Computed values

formula; system; theory; net magnetization [Bohr magnetons per atom]
Fe2SbPSe6; freestanding sheet, at the lattice parameters of Mn2SbPSe6; GGA-PBEsol; 0.19